Calculated properties

r²SCAN+rVV10 run on K₂SbI₆ (space group P2₁/c) finished: calculated E_g = 0.00 eV
hybrid DFT (HSE06) run on Cu₆YLaS₈ (space group Cm) finished: calculated E_g = 0.35 eV